First-principles data

With RPBE ΔSCF on r²SCAN+rVV10 geometries, we obtain for a surface Ir atom (bonded to 9 Ir, and to N of the adsorbate; 0.1 Å above the adsorbate-free surface's top heavy atom) beside reacted SiH2(NMe2)2 (split into C4H12N2Si (on Ir) and 2 × H (on Ir)) on bare Ir(111) surface (θ = 0.98 nm⁻²) (remark: its lab check passed, but had no case like this; other products may be lower) an Ir 4f7/2 core-level binding energy relative to EF (calibrated against one experimental peak) of 60.68 eV and an EB(Ir 4f7/2) − EB(substrate Ir 4f7/2) of -0.13 eV.